Ni9IrZn2 (P4/mmm) was studied in r²SCAN, where its EFG Vzz (Ir) equals -2.54 ×10²¹ V/m², its ηQ(Ir) equals 0.00, its Ir quadrupolar coupling constant CQ (absolute value) equals 50.2 MHz and its highest Ir NQR frequency equals 25.1 MHz.
Within r²SCAN+rVV10, HgBiAs (Cmcm) is found to have an EFG Vzz (Hg) of 10.7 ×10²¹ V/m², a ηQ(Hg) of 0.55, a Hg quadrupolar coupling constant CQ (absolute value) of 100 MHz and a highest Hg NQR frequency of 52.6 MHz.